Crystal	System	Method	Remark	Result
near-interface V_As plus H for Al$_2$O$_3$ on Ga-terminated GaAs(001)	1.7 Å into the GaAs from interface 1, its upper cation-terminated (001) face against Al$_2$O$_3$	HSE06	one site in one model; includes a wider rearrangement of the stack; not checked against measurements	binding energy (positive if bound) relative to a free H atom (charge -1 before and after) 1.84 eV
F on N's site with added H near the interface of Al2O3 on GaN(0001)	4.7 Å into the GaN from its (0001) gallium-face interface with Al$_2$O$_3$ (interface 1)	HISS	one site in one model; its depth differs with its charge; not checked against measurements	binding energy (positive if bound) relative to a free H atom (charge +2 before and after) 0.05 eV; binding energy (positive if bound) relative to a free H atom (Fermi level at the VBM of GaN) 3.10 eV
N on O's site with added H near the interface of amorphous HfO2 on amorphous InGa3Zn2O8	2.3 Å into the amorphous InGa3Zn2O8 from interface 1	r²SCAN	one site in one model; includes a wider rearrangement of the stack; its depth differs with its charge; the passivant doesn't stay bonded at the defect; not checked against measurements	binding energy (positive if bound) relative to a free H atom (charge +5 before and after) 4.25 eV; binding energy (positive if bound) relative to a free H atom (charge +4 before and after) 3.00 eV; binding energy (positive if bound) relative to a free H atom (Fermi level at the VBM of amorphous InGa3Zn2O8) 4.35 eV; binding energy (positive if bound) relative to a free H atom (Fermi level at mid-gap of amorphous InGa3Zn2O8) 3.59 eV
H at an O vacancy near the interface of Al-doped HfO$_2$/SiO$_2$ on Si(001)	0.5 Å into the amorphous SiO2 from interface 2, the first interface of SiO2 with HfO2	HISS	one site in one model; includes a wider rearrangement of the stack; not checked against measurements	binding energy (positive if bound) relative to a free H atom (charge +1 before and after) 4.25 eV; binding energy (positive if bound) relative to a free H atom (Fermi level at the VBM of Si) 3.02 eV; binding energy (positive if bound) relative to a free H atom (Fermi level at mid-gap of Si) 2.31 eV
N_O-H complex near the a-Al$_2$O$_3$/a-InGa$_3$Zn$_2$O$_8$ interface	d$_{int}$ = 6.3 Å (in a-InGa$_3$Zn$_2$O$_8$, from interface #1)	r²SCAN	one site in one model; includes a wider rearrangement of the stack; its depth differs with its charge; not checked against measurements	binding energy (positive if bound) relative to a free H atom (charge +2 before and after) 3.75 eV
Si on N's site with added H near the interface of Si3N4 on the polar faces of GaN	3.9 Å into the GaN from its (0001) gallium-face interface with Si$_3$N$_4$ (interface 1)	r²SCAN	one site in one model; includes a wider rearrangement of the stack; its depth differs with its charge; not checked against measurements	binding energy (positive if bound) relative to a free H atom (Fermi level at the CBM of GaN) 1.36 eV
an O vacancy with added H near the interface of amorphous SiO2 on amorphous InGaZnO4	5.6 Å into the amorphous SiO2 from interface 2	r²SCAN	one site in one model; not checked against measurements	binding energy (positive if bound) relative to a free H atom (charge +1 before and after) 3.97 eV; binding energy (positive if bound) relative to a free H atom (charge 0 before and after) 1.04 eV; binding energy (positive if bound) relative to a free H atom (Fermi level at the CBM of amorphous InGaZnO4) 2.38 eV
complex of hydrogen with silicon-site phosphorus close to where Si$_4$O$_5$N$_2$ meets (001)-oriented Si	Si side of interface 1, d = 1.0 Å	HISS	one site in one model; not checked against measurements	binding energy (positive if bound) relative to a free H atom (charge +1 before and after) 1.66 eV; binding energy (positive if bound) relative to a free H atom (charge 0 before and after) 3.11 eV; binding energy (positive if bound) relative to a free H atom (Fermi level at the VBM of Si) 2.17 eV; binding energy (positive if bound) relative to a free H atom (Fermi level at mid-gap of Si) 2.34 eV; binding energy (positive if bound) relative to a free H atom (Fermi level at the CBM of Si) 3.05 eV